{"compound": "strontium selenate(001) surface", "space_group": "I41/a, #88", "system": "film thickness 6.1 Å", "method": "LDA", "calculated minimum direct band gap [eV]": 3.793}
{"compound": "In3Ga5Se4S4", "space_group": "Pm", "system": "sheet, 2 layers", "method": "HISS", "calculated minimum direct band gap [eV]": 2.612, "hole effective mass (harmonic mean over directions) [mₑ]": 6.842}
{"compound": "HfCoAl2", "space_group": "P4/mmm, #123", "system": "neutral Co_{i} center, supercell size: 32 atoms, reference: pure elements", "method": "r2SCAN+rVV10", "remark": "doubtful: it includes the strain energy of another functional's geometry", "formation energy [eV]": 2.6}
{"compound": "MgSc2Pd4Sn", "space_group": "R-3m, #166", "method": "PBEsol", "atomic volume [Å³/atom]": 17}
{"compound": "HfZrMo2O10", "space_group": "P-1", "method": "r2SCAN", "average electron effective mass [mₑ]": 1.18}
{"compound": "ZrNiInSe3", "space_group": "Cmcm, #63", "method": "PBEsol+DMFT", "largest local d moment surviving at long times in the paramagnet [Bohr magnetons]": 0.364, "maximum short-time (τ = 0) d-shell moment [Bohr magnetons]": 1.042}
{"compound": "U2Cu2As3O", "space_group": "P4/nmm, #129", "system": "Si_{As} center (site 3 of 3), doped with 8.33% silicon", "method": "PBEsol", "mean density of states in a window of roughly ±0.4 eV centred on EF [states/eV per atom]": 1.353, "spin polarization around the Fermi energy [%]": 80.04, "total spin magnetic moment of the cell [Bohr magnetons]": 15.62, "maximum local spin moment [Bohr magnetons]": 1.708}
{"compound": "BeCdO2(110) surface", "space_group": "I-42d, #122", "system": "film thickness 4.9 Å", "method": "optB86b-vdW", "calculated minimum direct band gap [eV]": 1.886}